crystal  system  method  remark  electronic energy of the second reaction intermediate (adduct) measured from the reactants at infinite separation [kJ/mol]
Si-O bond breaking by acid hydrolysis (H₃O⁺, aqueous) in the SiF₃-OSiH₃ cluster model of SiO₂  1 further explicit water, etchant at 1 mol/L, associative path  ωB97M-V/SMD//B3LYP-D4  this method missed its lab check; a structure keeps a stray imaginary mode; with so few waters the separated reactants lie too high, so the etchant seems too reactive  15.0